First-principles data

We ran PBEsol on Ta6CN2 [C2/m] (-1.2% biaxial strain in the (001) plane) and found that its calculated band gap is 0.00 eV.